## TaW2MoS8 [P1]
DFT (LDA) results
remark: doubtful: it includes the strain energy of another functional's geometry
ΔE_mix vs. Cm W3MoS8 and Cm Ta3MoS8: -3.991 meV atom⁻¹